First-principles data

r2SCAN+SOC run on Pd3Se2 (Cmcm, No. 63), S at the Se position (8-fold site), 1/12 substitution finished: N(E) within ~0.4 eV of E_F = 0.592 states/eV per atom
r2SCAN meta-GGA run on SnAt2, Al substituting for Sn in a sheet, 1 in 12 finished: unit-cell edge length a = 4.576 Å, geometric thickness (center to center of the outermost atoms) = 3.883 Å, mean dopant–neighbour distance over the 6 closest atoms = 3.087 Å, change in the in-plane area per atom = -0.929 %
r2SCAN meta-GGA run on Ca2Pd4InSb3 (P-4m2, No. 115), neutral vacant Sb site (4-fold site), 30-atom host supercell finished: average outward displacement of the defect's nearest neighbors = 0.103 Å, maximum displacement of a host atom from its unrelaxed position = 0.152 Å
vdW-DF2 run on layered LiRhO2(11-20) slab, 6.1 Å thick (remark: doubtful: it includes the strain energy of another functional's geometry) finished: γ_surf = 1.9 J m⁻²
HSE06 hybrid DFT run on Cd2ZnHg3S3Se3 (Cm) (remark: doubtful: it includes the strain energy of another functional's geometry) finished: excess enthalpy over a mechanical mixture of Cm Cd2Hg4S3Se3 and Cm Cd2Zn4S3Se3 = 11.56 meV/atom
PET-MAD-S 1.6 (machine-learned potential) run on Zn2SnS4 (P-42m, No. 111) finished: B_0 = 49 GPa
HSE06 hybrid DFT run on LuVO4 (C2/c, No. 15), Bi at the vanadium position, 1/4 substitution (remark: doubtful: it includes the strain energy of another functional's geometry) finished: energy of substitution = 7.0 eV
r2SCAN meta-GGA run on InAlAsSb (Pm, No. 6) finished: unit-cell edge length a = 7.508 Å, cell parameter along the b axis = 4.337 Å, unit-cell parameter c = 10.61 Å
MACE-MPA-0 (machine-learned potential) run on Y5Ga4 (C2/m) finished: E_form = -0.6 eV per atom
HSE06 hybrid DFT run on Sc5Sb4Se (Immm, No. 71), neutral Se-on-Sb antisite defect (site 1 of 2), 30-atom host supercell finished: N(E) within ~0.4 eV of E_F = 0.275 states/eV per atom
vdW-DF-cx run on ScAu8Ag2, film, in (100) orientation,, ca. 14 Å thick, in the ordered crystal's own setting, outermost Ag sites occupied by Cu finished: electron work function = 4.6 eV
r2SCAN meta-GGA run on SrMg3La2(101) slab (P4/mmm, No. 123), 15.1 Å thick finished: electron work function = 2.9 eV
r2SCAN+SOC run on Ti3Ir2Zn3(10-10) slab (P-62m, No. 189), 18.1 Å thick finished: N(E) within ~0.2 eV of E_F = 0.677 states/eV per atom
DFT (PBEsol) run on Sr5Au4Ge(110) slab (P4/mmm, No. 123), 10.6 Å thick finished: γ_surf = 0.6 J m⁻²
DFT-LDA run on HgZn4S3Se2(100) slab (Imm2, No. 44), 5.9 Å thick finished: γ_surf = 0.6 J m⁻²
r2SCAN meta-GGA run on In3Ga2N5 (I-4m2, No. 119), Sc at the In position (site 2 of 2), 1/15 substitution finished: unit-cell edge length a = 3.373 Å, unit-cell parameter c = 24.16 Å, mean dopant–neighbour distance over the 4 closest atoms = 2.086 Å, relative variation of the volume per atom = -0.326 %